- CaEu(CN₂)Cl₂ [Cm]: r²SCAN+U mean-field estimate of the ordering temperature 8.1 K, θ_CW 8.1 K, magnon bandwidth W 0.96 meV
- CoIrTe₄ [P2/m]: r²SCAN+rVV10 size of the Ir NMR quadrupolar coupling C_Q 84.3 MHz, highest Ir NQR frequency 42.2 MHz
- BaAu2Ga6 [P4/mmm]: DFT-r2SCAN size of the Au NMR quadrupolar coupling C_Q 123 MHz, highest Au NQR frequency 61.3 MHz
- LaGdOs₂P₂O₂ [P4mm], recoil-free γ-ray resonance absorption by osmium-189: DFT-r2SCAN Os Mössbauer quadrupole coupling constant e²qQ 16.43 mm/s, principal EFG component V_zz at the Os site 23.1 ×10²¹ V/m², asymmetry parameter of the electric field gradient at Os 0.04
- MnNi₂ [C2/m]: r²SCAN+SOC magnetic anisotropy constant K 0.28 MJ/m³, magnetic anisotropy ΔE 0.020 meV per magnetic atom, anisotropy field 0.41 T, magnetic hardness parameter κ 0.35, theoretical maximum energy product 418 kJ/m³
- Pd₇Se₄ (110) (P2₁2₁2) deposited on SrCN₂ (011̄2) (R3̄m): r²SCAN+rVV10 (remark: this method failed a lab check: work of separation) W_sep 0.72 J/m^2
- MgZn₃O₄ [Pmn2₁], H interstitial (Hᵢ), in the growth that favours it most: r²SCAN with HSE06 band edges energy of formation for net charge +1 with the electron chemical potential at the VBM -1.01 eV
- Ca₅Al₂N₄ [Cmce]: DFT-r2SCAN NN Al–N separation 1.86 Å, NN Ca–N separation 2.43 Å
- Fd-3m YPt2(100) on Cmc21 Bi2SiO5(100): r²SCAN+rVV10 with HSE06 band edges (remark: this method failed a lab check: a barrier's change between two metals on one substrate) E_c − E_F at the interface 0.96 eV
- Cd2ZnO3 [Imm2], interstitial Cd, in the growth that favours it most: r²SCAN with HSE06 band edges (remark: further charges may be stable) formation energy ΔE_f with the Fermi level at the center of the bandgap -0.54 eV
- zircon-type YAsO4 [I41/amd], Cl on O's site, in the growth that favours it most: r²SCAN with HSE06 band edges (remark: further charges may be stable) energy of formation for net charge +1 with the electron chemical potential at the VBM -0.64 eV
- Mn3FeN [Cmmm]: r²SCAN+SOC orbital magnetic moment of iron with spins along the a axis 0.051 μB, m_orb(Fe) for M ∥ b 0.051 μB
- Ti3Pt2Ga [P4/mmm]: DFT-r2SCAN θ_CW 288 K
- YFeIrGe₂ [I4̄m2], recoil-free γ-ray resonance absorption by iridium-193: DFT-r2SCAN ΔE_Q(Ir) 0.36 mm/s, principal EFG component V_zz at the Ir site 2.34 ×10²¹ V/m², asymmetry parameter of the electric field gradient at Ir 0.14
- Ba3SrSi2O8 [P-3m1], electrons: HSE06+SOC Seebeck coefficient at 300 K and a carrier concentration of 1e+18 cm⁻³ -381 uV/K, Seebeck coefficient at 300 K and a carrier concentration of 1e+19 cm⁻³ -192 uV/K, Seebeck coefficient at 300 K and a carrier concentration of 1e+20 cm⁻³ -96 uV/K, Seebeck coefficient at 300 K and a carrier concentration of 1e+21 cm⁻³ -65 uV/K
- CuGa2AsSe2 [I-4m2], holes: HSE06+SOC max. power factor/τ (Seebeck magnitude ≥ 100 μV/K, T = 600 K) 30 ×10¹⁰ W/(m K² s)
- zinc germanium arsenide [P4̄m2], valence-band holes: HSE06+SOC Seebeck coefficient at 900 K and a carrier concentration of 1e+18 cm⁻³ -67 uV/K, Seebeck coefficient at 900 K and a carrier concentration of 1e+19 cm⁻³ 0 uV/K, Seebeck coefficient at 900 K and a carrier concentration of 1e+20 cm⁻³ 199 uV/K, Seebeck coefficient at 900 K and a carrier concentration of 1e+21 cm⁻³ 100 uV/K
- Sc2MnGe2 [P4/mbm]: r²SCAN+SOC m_orb(Mn) for M ∥ c 0.019 μB, orbital magnetic moment of manganese with spins along the a axis 0.010 μB
- WSeTe on BiTeI: HSE06 with a spin-orbit shift (remark: unreliable, as it has next to no gap) calculated bandgap of BiTeI 0.974 eV, calculated bandgap of WSeTe 1.493 eV
- Li₈TaNb₇O₂₄ [R3], substitutional Ti impurity at the Nb site (TiNb), site 9b at 0.17 0.83 0.11: r²SCAN with HSE06 band edges (remark: further charges may be stable) (−1/+2) charge transition level above the VBM 1.31 eV, (−1/+2) charge transition level below the CBM 3.73 eV
- Zr3NiPdAuAl3 [P-6]: DFT-r2SCAN principal EFG component V_zz at the Au site -9.62 ×10²¹ V/m², asymmetry parameter of the electric field gradient at Au 0.00, size of the Au NMR quadrupolar coupling C_Q 127 MHz, highest Au NQR frequency 63.6 MHz
- Ti₂O₂F₃ [Cc]: r²SCAN+U magnetization M 0.14 μB per atom
- Sc₂Ni₃IrGe₄ [P4̄m2]: DFT-r2SCAN principal EFG component V_zz at the Ir site -4.41 ×10²¹ V/m², asymmetry parameter of the electric field gradient at Ir 0.00
- antifluorite dicalcium germanide, Ca vacancy (VCa), in the growth that favours it most: r²SCAN with HSE06 band edges (remark: further charges may be stable) energy of formation for net charge +4 with the electron chemical potential at the VBM 2.50 eV, energy of formation for net charge +3 with the electron chemical potential at the VBM 1.81 eV